| Compound | Case | Functional | Calculated smallest direct gap [eV] | measured |
|---|---|---|---|---|
| rock-salt KF | -1% biaxial strain parallel to (001) | GW (G0W0 from LDA) | 10.25 | unstrained KF (rocksalt, Fm-3m): band gap 10.7 eV |